Computed values

Compound, Space group, System, Theory, Electronic DOS in a window of about ±0.4 eV centered on the Fermi energy [states/eV per atom]
monoclinic TiCu₂Al₃, Pm, "Ti_Al× center (site 1 of 3), 24-atom cell", r2SCAN, 0.445
tetragonal VPt₁₄Zn, P4/mmm, "Au_Pt center (site 1 of 5), 1 in 28", r2SCAN, 0.947